Calculated properties

compound & system & functional & remark & result \\
\hline
alpha-Ga2O3 & Co_Ga center & r²SCAN & - & number of unpaired electrons (q = +2) 2; number of unpaired electrons (q = +1) 1; number of unpaired electrons (q = 0) 0.0; number of unpaired electrons (q = -1) 3; m_loc(Co), q = +2, PAW-sphere projection 1.25 μ_B; m_loc(Co), q = +1, PAW-sphere projection 0.92 μ_B \\
Mn-for-Al substitution at the CSL interface of NiAl(110) and WC-type TaN(0001) (Ta-terminated) & area per solute 1.51 nm², supercell with 13:20 surface cells, rotation angle 16.1°, in-plane strains in TaN of 1.5% and -0.6% & RPBE & the same calculation in r2SCAN missed its lab check; an idealized interface, with no sites tried inside the TaN; the conductor would break within itself first & solute-induced change in the work of separation per solute atom in the Rice-Wang model, solute on the TaN side after fracture (negative = embrittling) 1.71 eV \\